Calculated properties

When the (103) surface of FeCu2Al7 (P4/mnc) (no spin) is calculated with r2SCAN, the γ_surf is 1.60 J m⁻².